Simulation summary

## monoclinic FePTe (No. 14)
r2SCAN results
remark: doubtful: two programs disagree under PBEsol
harmonic mean of the directional hole effective masses: 1.069 mₑ

## orthorhombic Ga2STe2 (No. 44), +1.5% biaxial strain in the (100) plane, other dimensions held
LDA results
harmonic mean of the directional hole effective masses: 0.395 mₑ

## Mg2Ga2O2Se3 (P-3m1)
r²SCAN+D3(BJ) results
harmonic mean of the directional hole effective masses: 0.457 mₑ
elastic tensor component C11: 83.72 GPa
elastic tensor component C12: 80.61 GPa
elastic tensor component C13: 16.55 GPa
elastic tensor component C33: 70.60 GPa

## rhombohedral H4MnNS6Sb3 (No. 146)
PBEsol results
remark: doubtful
harmonic mean of the directional hole effective masses: 0.723 mₑ

## orthorhombic N3PZn2 (No. 64)
r2SCAN results
harmonic mean of the directional hole effective masses: 1.188 mₑ
median photon energy hν for optical transitions: 7.886 eV

## orthorhombic C3H3BrO2 (No. 36), at 2 GPa
OFR2 results
harmonic mean of the directional hole effective masses: 4.040 mₑ
median photon energy hν for optical transitions: 8.220 eV

## trigonal C4HfSiTi2 (No. 156)
AM05 results
harmonic mean of the directional hole effective masses: 1.283 mₑ

## rhombohedral Mg4Se5Sn (No. 166), +1.12% shear strain between [0001] and [11-20]
PBEsol results
harmonic mean of the directional hole effective masses: 0.593 mₑ
strain energy E_s: 0.364 meV/atom
shear stress component: 0.483 GPa

## cubic C4CuGaN4 (No. 215)
LAK results
remark: doubtful
harmonic mean of the directional hole effective masses: 5.325 mₑ

## Pb2ScTaO6 (P4/mmm)
mBJ results
remark: doubtful
harmonic mean of the directional hole effective masses: 0.632 mₑ

## rhombohedral GaInMgO4 (No. 160)
LDA results
remark: doubtful
harmonic mean of the directional hole effective masses: 2.822 mₑ

## orthorhombic F5FrKMn (No. 47)
PBEsol results
remark: doubtful
harmonic mean of the directional hole effective masses: 2.051 mₑ

## triclinic Br3I (No. 2)
vdW-DF-cx results
harmonic mean of the directional hole effective masses: 2.187 mₑ

## monoclinic GeLi2PbS3Se (No. 9)
WC results
remark: doubtful
harmonic mean of the directional hole effective masses: 0.686 mₑ

## Sn5Ge3O8 (P4mm), +0.75% biaxial strain in the (001) plane
LDA results
remark: doubtful: the gap is so narrow that the bands may be inverted
harmonic mean of the directional hole effective masses: 2.082 mₑ

## tetragonal Cl5NiTl2 (No. 107)
r2SCAN results
harmonic mean of the directional hole effective masses: 2.275 mₑ
Voigt–Reuss–Hill shear modulus: 3.04 GPa
Hill-averaged Young's modulus: 8.64 GPa
elastic tensor component C11: 25.30 GPa
elastic tensor component C12: 12.53 GPa
elastic tensor component C13: 15.15 GPa

## LiLuO2 (I41/amd), -0.75% biaxial strain in the (110) plane
r2SCAN results
harmonic mean of the directional hole effective masses: 0.931 mₑ
strain energy E_s: 1.145 meV/atom
avg. in-plane stress (+ = tension): -1.622 GPa

## cubic AsF6LiRb2 (No. 225), -1.2% uniaxial strain along [001]
HSE06 results
remark: doubtful
harmonic mean of the directional hole effective masses: 2.445 mₑ

## monoclinic ordered CaBiO2I0.25Br0.75 (No. 8), -1.5% biaxial strain in the (010) plane
r2SCAN results
harmonic mean of the directional hole effective masses: 1.715 mₑ
strain energy E_s: 3.205 meV/atom
avg. in-plane stress (+ = tension): -1.494 GPa

## C7H6FN3O4S2 (P1), -1.2% biaxial strain in the (001) plane
HSE06+D3 results
remark: doubtful
harmonic mean of the directional hole effective masses: 5.406 mₑ

## triclinic C10H18Br2N4S2Sn (No. 2), +1.2% uniaxial strain along [010]
r²SCAN+D3(BJ) results
remark: doubtful: the cells may differ in a second way, such as a distortion that only some of them made, so their differences needn't come from the stated change
harmonic mean of the directional hole effective masses: 3.847 mₑ
strain energy E_s: -0.863 meV/atom

## orthorhombic Lu2S3 (No. 62)
PBEsol results
harmonic mean of the directional hole effective masses: 0.527 mₑ

## monoclinic IrPSb (No. 14), -0.8% biaxial strain in the (001) plane
r2SCAN results
remark: doubtful
harmonic mean of the directional hole effective masses: 0.337 mₑ

## tetragonal MgO3Zr (No. 99)
vdW-DF2 results
remark: doubtful
harmonic mean of the directional hole effective masses: 1.843 mₑ